Calculated properties

[revTPSS] MoSeTe in P-3m1, nanosheet, 2-layer: ionisation energy = 4.25 eV
[LAK] ordered CdSe0.5Te0.5 in P3m1: calculated minimum vertical band gap = 0.844 eV
[PET-MAD-S 1.6 (machine-learned potential)] In2GaAl2P5(11-20) in R3m, d_slab = 6.0 Å: γ_surf = 0.87 J/m^2
[DFT-PBEsol] Ge2Sb2Te5 in Cm: mean atomic volume = 29.7 Å3/atom
[SevenNet-0 (machine-learned potential)] PtNiGe2(010) in Pmc21, d_slab = 18.2 Å: γ_surf = 1.21 J/m^2
[WC] Ni3Zn2O8 in P63mc, neutral Zn vacancy (4-fold site), supercell of 26 atoms: net spin magnetic moment per cell = 2 Bohr magnetons, largest local spin magnetic moment μ_spin = 0.325 Bohr magnetons
[DFT-r2SCAN] Ga3PAs2 in Imm2: calculated minimum vertical band gap = 1.473 eV
[GFN1-xTB (tight binding)] ordered AlAs0.5P0.5 in P-4m2: elastic Debye temperature θD = 393.0 K
[PBE0@PBE] KNbO2S in P4mm: calculated maximum gap around the Fermi energy = 3.762 eV, calculated highest occupied to lowest unoccupied eigenvalue gap = 3.762 eV
[PET-OMAD-S (machine-learned potential)] NbP in I41md: mean atomic volume = 15.6 Å3/atom
[DFT-PBEsol] NiO (nickelous oxide) in R-3m, Cu on the Ni site, substitution level 1/14: ΔE_sub = 0.47 eV
[DFT-PBE] Mg2CdPbF8 in I4/mmm (remark: doubtful: it includes the strain energy of another functional's geometry): ΔHf = -2.74 eV atom⁻¹
[SevenNet-l3i5+D3(BJ) (machine-learned potential)] MoTe4Br in P-1, sheet, 2 layers: cleavage energy = 0.40 J/m^2
[DFT (LDA)] CoNiGe2(010) in Pmc21, d_slab = 17.8 Å: E_vac − EF = 4.46 eV
[PBE+D3(BJ)] Cu3Al2 in C2/m, (001) surface, 12.7 Å film (remark: doubtful: it includes the strain energy of another functional's geometry): γ_surf = 2.13 J/m^2
[PET-OMAD-S (machine-learned potential)] Mg2Hg2S3Se in R3m: mean atomic volume = 24.7 Å3/atom
[DFT (LDA)] NaLiTi2O4(010) in C2/m, d_slab = 4.4 Å: N(E) within ~0.2 eV of EF = 0.159 states/eV per atom
[DFT-PBEsol] YInN2(100) in P4/nmm, d_slab = 3.4 Å: ionisation energy = 3.96 eV
[MACE-MPA-0+D3(BJ) (machine-learned potential)] ordered WS0.5Se1.5 in P21/m: mean atomic volume = 20.0 Å3/atom
[revPBE] La2Sb in I4/mmm, (100) surface, 7.0 Å film: N(E) within ~0.2 eV of EF = 1.522 states/eV per atom
[HSE06@PBE] skippenite (Bi2Se2Te), nanosheet, 1 monolayer: EA = 4.55 eV
[DFT-r2SCAN] Y2Al3SnSi in Cm: N(E) within ~0.4 eV of EF = 0.282 states/eV per atom
[PET-OMat-S (machine-learned potential)] GeSi5(010) in Imm2, film thickness: 5.8 Å, termination: H: γ (relative to bulk and molecular H2) = 0.080 J/m^2
[DFT-PBEsol] Y3InAl4O12 in R3: density = 5.090 g/cm^3, avg. NN distance rNN = 1.989 Å, length of lattice vector a = 5.302 Å, lattice parameter c = 27.39 Å, mean bond length at the In site for 6-fold coordination = 2.199 Å, mean bond length at the Y site for 6-fold coordination = 2.255 Å